{"compound": "ScCoIr2B2", "space_group": "Cccm", "method": "PBEsol", "remark": "doubtful: the cell and its end members may not have kept one structure", "ScIr3B2–ScCo3B2 mixing energy (P6/mmm endmembers as reference) [meV atom⁻¹]": -4.216}